wurtzite GaN (P63mc), Pt on Ga's site, net spin 1 μB at charge +2 and 2 μB at charge +1 / DD-r²SCAN / generalised configuration coordinate offset ΔQ between the +2 and +1 charge states 2.07 amu^½ Å / largest atomic displacement between the +2 and +1 charge states 0.13 Å
monoclinic HfO2, C atom occupying an O lattice site (C_O), O site type: 4 × Hf at mean 2.20 Å, spin polarization 0 μB at q = 0 and 1 μB at q = -1 / HSE06 (remark: one charge is never the lowest (negative U)) / generalised configuration coordinate offset ΔQ between the 0 and -1 charge states 6.87 amu^½ Å / largest atomic displacement between the 0 and -1 charge states 0.72 Å